1. orthorhombic BaGdAgS3 (#63), for T = 300 K: r2SCAN+rVV10 median heat-carrier speed in the most thermally conductive direction 1.7 km s⁻¹, τ_median of heat carriers along the axis of largest κ 9.9 ps
2. MnInGaS4 (R3m), at 300 K: r2SCAN+rVV10 median heat-carrier speed in the most thermally conductive direction 1.7 km s⁻¹, τ_median of heat carriers along the axis of largest κ 13 ps
3. rhombohedral CoSc2TiO6 (#146): r2SCAN+U root mean square atomic displacement (Co, ∥ c, 298 K) 0.082 Å, rms vibrational amplitude of cobalt in a direction perpendicular to c at 298 K 0.068 Å, root mean square atomic displacement (Sc, ∥ c, 298 K) 0.068 Å, rms vibrational amplitude of scandium in a direction perpendicular to c at 298 K 0.066 Å, root mean square atomic displacement (Ti, ∥ c, 298 K) 0.064 Å, rms vibrational amplitude of titanium in a direction perpendicular to c at 298 K 0.063 Å
4. orthorhombic Pd7Se4 (#18), for T = 300 K: r²SCAN third-order anharmonic force in classically sampled thermal configurations as a percent of the harmonic force 23, four-phonon scattering as a percentage of all scattering of heat-carrying phonons 9, percentage of lattice thermal conductivity from wave-like tunnelling 25